{"compound": "NbMn2 Laves phase", "method": "DFT (r2SCAN)", "K_0 [GPa]": 112}